Simulation summary

Hf<sub>0.5</sub>Zr<sub>0.5</sub>O<sub>2</sub>, tetragonal, S.G. P42/nmc, cation sites 3.12% Al and 3.12% P, stress-free, one quasi-random Hf15Zr15AlPO64 cell by HSE (remark: not checked against measurements; the tetragonal cell is distorted, and is tetragonal only on average) -> short lattice constant of the pseudocubic cell 5.059 Å, b<sub>pc</sub> (a<sub>pc</sub> ≤ b<sub>pc</sub> ≤ c<sub>pc</sub>) 5.061 Å, length of the longest pseudocubic cell edge 5.198 Å
orthorhombic antipolar ZrO<sub>2</sub> (space group No. 61, Pbca) containing aluminum on 6.25% and tantalum on 6.25% of its cation sites, clamped to the polar phase's (001) plane at -2% biaxial strain, in its own lowest orientation, one quasi-random Zr28Al2Ta2O64 cell by GGA-PBEsol (remark: not checked against measurements) -> short lattice constant of the pseudocubic cell 4.912 Å, b<sub>pc</sub> (a<sub>pc</sub> ≤ b<sub>pc</sub> ≤ c<sub>pc</sub>) 5.152 Å, length of the longest pseudocubic cell edge 5.215 Å
vacancy-compensated Mg-doped Pca2₁ HfO<sub>2</sub>, Mg on 6.25% of cation sites and vacancies on 3.12% of O sites, clamped to the polar phase's (001) plane at -2% biaxial strain, in its own lowest orientation, one quasi-random Hf30Mg2O62 cell by r²SCAN (remark: not checked against measurements) -> short lattice constant of the pseudocubic cell 4.934 Å, b<sub>pc</sub> (a<sub>pc</sub> ≤ b<sub>pc</sub> ≤ c<sub>pc</sub>) 5.116 Å, length of the longest pseudocubic cell edge 5.250 Å
polar orthorhombic (Pca21) Hf0.5Zr0.5O2 with Al on 6.25% of the cation sites and Ta on 6.25% of the cation sites, clamped to the polar phase's (001) plane at +2% biaxial strain, in its own lowest orientation, one quasi-random Hf14Zr14Al2Ta2O64 cell by DFT-LDA (remark: not checked against measurements) -> short lattice constant of the pseudocubic cell 4.899 Å, b<sub>pc</sub> (a<sub>pc</sub> ≤ b<sub>pc</sub> ≤ c<sub>pc</sub>) 5.058 Å, length of the longest pseudocubic cell edge 5.297 Å
vacancy-compensated Y-doped Pca2₁ ZrO<sub>2</sub>, Y on 12.5% of cation sites and vacancies on 3.12% of O sites, clamped to the polar phase's (111) plane at +2% biaxial strain, in its own lowest orientation, one quasi-random Zr28Y4O62 cell by r²SCAN (remark: not checked against measurements; the best-oriented polar phase is strongly distorted) -> short lattice constant of the pseudocubic cell 5.160 Å, b<sub>pc</sub> (a<sub>pc</sub> ≤ b<sub>pc</sub> ≤ c<sub>pc</sub>) 5.195 Å, length of the longest pseudocubic cell edge 5.334 Å
cation-anion co-doped m-Hf<sub>0.5</sub>Zr<sub>0.5</sub>O<sub>2</sub> (P21/c), La on 6.25% of cation sites, Cl on 3.12% of anion sites, stress-free, one quasi-random Hf15Zr15La2O62Cl2 cell by r²SCAN+rVV10 (remark: not checked against measurements) -> short lattice constant of the pseudocubic cell 5.155 Å, b<sub>pc</sub> (a<sub>pc</sub> ≤ b<sub>pc</sub> ≤ c<sub>pc</sub>) 5.276 Å, length of the longest pseudocubic cell edge 5.297 Å
t-ZrO<sub>2</sub>:Ho (P42/nmc) with 6.25% Ho on the cation sublattice and 1.56% charge-compensating V_O on the O sublattice, stress-free, one quasi-random Zr30Ho2O63 cell by GGA-PBEsol (remark: not checked against measurements) -> short lattice constant of the pseudocubic cell 5.084 Å, b<sub>pc</sub> (a<sub>pc</sub> ≤ b<sub>pc</sub> ≤ c<sub>pc</sub>) 5.091 Å, length of the longest pseudocubic cell edge 5.159 Å
antipolar orthorhombic (Pbca) Hf<sub>0.75</sub>Zr<sub>0.25</sub>O<sub>2</sub> doped with 12.5 cat.% La, charge-compensated by oxygen vacancies on 3.12% of the O sites, stress-free, one quasi-random Hf21Zr7La4O62 cell by DFT-LDA (remark: not checked against measurements) -> short lattice constant of the pseudocubic cell 5.022 Å, b<sub>pc</sub> (a<sub>pc</sub> ≤ b<sub>pc</sub> ≤ c<sub>pc</sub>) 5.099 Å, length of the longest pseudocubic cell edge 5.233 Å
orthorhombic antipolar HfO<sub>2</sub> (space group No. 61, Pbca) containing yttrium on 6.25% and niobium on 6.25% of its cation sites, clamped to the polar phase's (001) plane at 0% biaxial strain, in its own lowest orientation, one quasi-random Hf28Y2Nb2O64 cell by GGA-PBEsol (remark: not checked against measurements) -> short lattice constant of the pseudocubic cell 5.006 Å, b<sub>pc</sub> (a<sub>pc</sub> ≤ b<sub>pc</sub> ≤ c<sub>pc</sub>) 5.029 Å, length of the longest pseudocubic cell edge 5.236 Å
vacancy-compensated Sr-doped Pca2₁ Hf<sub>0.5</sub>Zr<sub>0.5</sub>O<sub>2</sub>, Sr on 6.25% of cation sites and vacancies on 3.12% of O sites, clamped to the polar phase's (001) plane at -2% biaxial strain, in its own lowest orientation, one quasi-random Hf15Zr15Sr2O62 cell by r²SCAN+rVV10 (remark: not checked against measurements) -> short lattice constant of the pseudocubic cell 4.945 Å, b<sub>pc</sub> (a<sub>pc</sub> ≤ b<sub>pc</sub> ≤ c<sub>pc</sub>) 5.169 Å, length of the longest pseudocubic cell edge 5.299 Å
antipolar orthorhombic (Pbca) Hf<sub>0.5</sub>Zr<sub>0.5</sub>O<sub>2</sub> doped with 12.5 cat.% Gd, charge-compensated by oxygen vacancies on 3.12% of the O sites, clamped to the polar phase's (111) plane at -2% biaxial strain, in its own lowest orientation, one quasi-random Hf14Zr14Gd4O62 cell by GGA-PBEsol (remark: not checked against measurements) -> short lattice constant of the pseudocubic cell 5.061 Å, b<sub>pc</sub> (a<sub>pc</sub> ≤ b<sub>pc</sub> ≤ c<sub>pc</sub>) 5.104 Å, length of the longest pseudocubic cell edge 5.191 Å
vacancy-compensated Lu-doped Pca2₁ ZrO<sub>2</sub>, Lu on 6.25% of cation sites and vacancies on 1.56% of O sites, clamped to the polar phase's (001) plane at -2% biaxial strain, in its own lowest orientation, one quasi-random Zr30Lu2O63 cell by r²SCAN (remark: not checked against measurements) -> short lattice constant of the pseudocubic cell 4.981 Å, b<sub>pc</sub> (a<sub>pc</sub> ≤ b<sub>pc</sub> ≤ c<sub>pc</sub>) 5.183 Å, length of the longest pseudocubic cell edge 5.313 Å
ferroelectric Pca21-phase ZrO<sub>2</sub> with uncompensated V_O (3.12% of O sites), clamped to the polar phase's (001) plane at 0% biaxial strain, in its own lowest orientation, Zr32O62 cell by r²SCAN (remark: not checked against measurements) -> short lattice constant of the pseudocubic cell 5.074 Å, b<sub>pc</sub> (a<sub>pc</sub> ≤ b<sub>pc</sub> ≤ c<sub>pc</sub>) 5.076 Å, length of the longest pseudocubic cell edge 5.282 Å
tin-doped ZrO<sub>2</sub>, monoclinic P21/c polymorph, 6.25% cation-site doping, clamped to the polar phase's (111) plane at +2% biaxial strain, in its own lowest orientation, one quasi-random Zr30Sn2O64 cell by r²SCAN+rVV10 (remark: not checked against measurements) -> short lattice constant of the pseudocubic cell 4.975 Å, b<sub>pc</sub> (a<sub>pc</sub> ≤ b<sub>pc</sub> ≤ c<sub>pc</sub>) 5.137 Å, length of the longest pseudocubic cell edge 5.334 Å
monoclinic (P21/c) Hf0.5Zr0.5O2 with Ba on 6.25% of the cation sites and W on 6.25% of the cation sites, stress-free, one quasi-random Hf14Zr14Ba2W2O64 cell by HSE (remark: not checked against measurements) -> short lattice constant of the pseudocubic cell 5.155 Å, b<sub>pc</sub> (a<sub>pc</sub> ≤ b<sub>pc</sub> ≤ c<sub>pc</sub>) 5.216 Å, length of the longest pseudocubic cell edge 5.448 Å
antipolar orthorhombic (Pbca) Hf<sub>0.5</sub>Zr<sub>0.5</sub>O<sub>2</sub> doped with 6.25 cat.% Ca, charge-compensated by oxygen vacancies on 3.12% of the O sites, clamped to the polar phase's (111) plane at 0% biaxial strain, in its own lowest orientation, one quasi-random Hf15Zr15Ca2O62 cell by r²SCAN (remark: not checked against measurements) -> short lattice constant of the pseudocubic cell 5.035 Å, b<sub>pc</sub> (a<sub>pc</sub> ≤ b<sub>pc</sub> ≤ c<sub>pc</sub>) 5.121 Å, length of the longest pseudocubic cell edge 5.271 Å
(Sc,W)-codoped Hf<sub>0.5</sub>Zr<sub>0.5</sub>O<sub>2</sub> in the non-polar Pbcn phase, with Sc on 6.25% and W on 3.12% of cation sites, stress-free, one quasi-random Zr15Hf14Sc2WO64 cell by r²SCAN+rVV10 (remark: not checked against measurements) -> short lattice constant of the pseudocubic cell 4.939 Å, b<sub>pc</sub> (a<sub>pc</sub> ≤ b<sub>pc</sub> ≤ c<sub>pc</sub>) 5.199 Å, length of the longest pseudocubic cell edge 5.687 Å
antipolar orthorhombic (Pbca) Hf0.5Zr0.5O2 with Ba on 3.12% of the cation sites and compensating vacancies on 1.56% of the O sites, clamped to the polar phase's (111) plane at -1% biaxial strain, in its own lowest orientation, one quasi-random Zr16Hf15BaO63 cell by GGA-PBEsol (remark: not checked against measurements) -> short lattice constant of the pseudocubic cell 5.004 Å, b<sub>pc</sub> (a<sub>pc</sub> ≤ b<sub>pc</sub> ≤ c<sub>pc</sub>) 5.077 Å, length of the longest pseudocubic cell edge 5.238 Å
Al-doped monoclinic ZrO<sub>2</sub> (P21/c) with Al on 12.5% of cation sites and charge-compensating vacancies on 3.12% of O sites, clamped to the polar phase's (111) plane at +2% biaxial strain, in its own lowest orientation, one quasi-random Zr28Al4O62 cell by r²SCAN (remark: not checked against measurements) -> short lattice constant of the pseudocubic cell 4.941 Å, b<sub>pc</sub> (a<sub>pc</sub> ≤ b<sub>pc</sub> ≤ c<sub>pc</sub>) 5.141 Å, length of the longest pseudocubic cell edge 5.341 Å
non-polar orthorhombic (Pbcn) Hf0.5Zr0.5O2 with Se on 6.25% of the anion sites, stress-free, one quasi-random Hf16Zr16O60Se4 cell by DFT-LDA (remark: not checked against measurements) -> short lattice constant of the pseudocubic cell 5.044 Å, b<sub>pc</sub> (a<sub>pc</sub> ≤ b<sub>pc</sub> ≤ c<sub>pc</sub>) 5.200 Å, length of the longest pseudocubic cell edge 5.563 Å
polar orthorhombic (Pca21) ZrO2 with N on 3.12% of the anion sites and compensating vacancies on 1.56% of the O sites, clamped to the polar phase's (111) plane at +2% biaxial strain, in its own lowest orientation, Zr32O61N2 cell by r²SCAN+rVV10 (remark: not checked against measurements) -> short lattice constant of the pseudocubic cell 5.110 Å, b<sub>pc</sub> (a<sub>pc</sub> ≤ b<sub>pc</sub> ≤ c<sub>pc</sub>) 5.126 Å, length of the longest pseudocubic cell edge 5.311 Å
monoclinic (P21/c) ZrO2 with Sr on 3.12% of the cation sites, compensating vacancies on 1.56% of the O sites and uncompensated vacancies on 1.56% of the O sites, stress-free, one quasi-random Zr31SrO62 cell by GGA-PBEsol (remark: not checked against measurements) -> short lattice constant of the pseudocubic cell 5.131 Å, b<sub>pc</sub> (a<sub>pc</sub> ≤ b<sub>pc</sub> ≤ c<sub>pc</sub>) 5.222 Å, length of the longest pseudocubic cell edge 5.294 Å
tetragonal (P42/nmc) ZrO2 with Zn on 6.25% of the cation sites and Mo on 6.25% of the cation sites, stress-free, one quasi-random Zr28Zn2Mo2O64 cell by r²SCAN (remark: not checked against measurements; the tetragonal cell is distorted, and is tetragonal only on average) -> short lattice constant of the pseudocubic cell 5.090 Å, b<sub>pc</sub> (a<sub>pc</sub> ≤ b<sub>pc</sub> ≤ c<sub>pc</sub>) 5.108 Å, length of the longest pseudocubic cell edge 5.236 Å
orthorhombic Hf<sub>0.5</sub>Zr<sub>0.5</sub>O<sub>2</sub> (space group Pbca, antipolar), clamped to the polar phase's (101) plane at +1% biaxial strain, in its own lowest orientation, one quasi-random Hf16Zr16O64 cell by r²SCAN (remark: not checked against measurements) -> short lattice constant of the pseudocubic cell 5.050 Å, b<sub>pc</sub> (a<sub>pc</sub> ≤ b<sub>pc</sub> ≤ c<sub>pc</sub>) 5.101 Å, length of the longest pseudocubic cell edge 5.273 Å